First-principles data

GGA-PBEsol run on Pt-Cu compound Pt3Cu5 in Cmmm, #65 finished: electronic DOS in a window of about ±0.2 eV centered on the Fermi energy = 0.587 states/eV per atom, arithmetic mean of the Voigt and Reuss shear moduli = 65.41 GPa, E_Hill = 178.0 GPa, ν (Hill average) = 0.361, vL (polycrystal) = 4.533 km/s, polycrystalline shear wave velocity = 2.116 km/s
r2SCAN+rVV10 run on niobium cadmium iodide (NbCdI4) in C2/m, #12 finished: electronic DOS in a window of about ±0.2 eV centered on the Fermi energy = 0.755 states/eV per atom
HSE run on Pr2ZnSi in P4/mmm (remark: doubtful) finished: electronic DOS in a window of about ±0.2 eV centered on the Fermi energy = 0.483 states/eV per atom
SCAN+rVV10 run on platinum sulfide (Pt3S4) in C2/m, #12 finished: electronic DOS in a window of about ±0.2 eV centered on the Fermi energy = 0.361 states/eV per atom